Computed values

Ba2CaLaSb3 [P3c1], temperature: 600 / r2SCAN+rVV10 / maximum directional lattice thermal conductivity at 600 K from the Boltzmann transport equation with r2SCAN 0.58 W m-1 K-1 / lattice contribution to the thermal conductivity at 600 K (directional average, single isotope per element, r2SCAN + BTE) 0.46 W m-1 K-1 / four-phonon contribution to the total scattering rate of heat-carrying phonons at 600 K (BTE, r2SCAN) 13 % / Λ50 at 600 K (phonon BTE, r2SCAN) 10.6 nm / r2SCAN phonon thermal conductivity in the a direction at 600 K from Boltzmann transport theory 0.39 W m-1 K-1 / lattice thermal cond. κ_latt ∥ b (T = 600 K, r2SCAN, Boltzmann eq.) 0.39 W m-1 K-1
ZrGeO4 [I41/amd], temperature: 600 / r²SCAN / maximum directional lattice thermal conductivity at 600 K from the Boltzmann transport equation with r2SCAN 7.64 W m-1 K-1 / lowest principal lattice thermal conductivity at 600 K from the phonon Boltzmann equation with r2SCAN force constants 6.50 W m-1 K-1 / max-to-min anisotropy ratio of the phonon thermal conductivity at 600 K from r²SCAN BTE calculations 1.18 / lattice contribution to the thermal conductivity at 600 K (directional average, single isotope per element, r2SCAN + BTE) 6.92 W m-1 K-1 / mean fractional phonon linewidth at T = 600 K from r²SCAN Boltzmann transport calculations 3.0 % / Λ50 at 600 K (phonon BTE, r2SCAN) 14.2 nm